r2SCAN run on Al substituting for Si at the coincidence interface of tetragonal MoSi2(110) with N-terminated TiN(111), substituting for Si 2.0 Å from the interface plane, one solute atom per 0.71 nm², matched at 4:9 surface cells, rotated by 0.1°, TiN strained by 0.9% and 0.6% (remark: not checked against measurements; an idealized interface, with no sites tried inside the TiN) finished: segregation energy from a substitutional site in bulk MoSi2 (negative if bound) = -0.17 eV
r2SCAN run on Sb replacing Si at the (114)[1-10] STGB in C11b MoSi2, solute swapped for a Si atom 1.6 Å from the plane of the boundary, one per 0.81 nm² of boundary area (remark: not checked against measurements) finished: segregation energy from a substitutional site in bulk MoSi2 (negative if bound) = 0.00 eV
RPBE run on Ti substituted for Mo at the coincidence heterointerface between (110)-oriented tetragonal MoSi2 and (0001)-oriented β-Si3N4, interfacial solute density of one atom per 0.53 nm², 3:1 surface cells in coincidence at 29.9°, Si3N4 side strained by 3.1% and 2.8% (remark: not checked against measurements; an idealized interface, with no sites tried inside the Si3N4) finished: segregation energy from a substitutional site in bulk MoSi2 (negative if bound) (most stable site) = -0.39 eV
rev-vdW-DF2 run on B substituting for Si at the coincidence interface of tetragonal MoSi2(110) with bilayer graphene, 1 solute atom/0.71 nm², supercell matching 4:13 surface cells, rotation θ = 13.9°, ε(graphene) = 2.1%, 1.8% (remark: not checked against measurements; an idealized interface, with no sites tried inside the graphene; the solute relaxes over 1 Å off that site) finished: segregation energy from a substitutional site in bulk MoSi2 (negative if bound) (most stable site) = -0.10 eV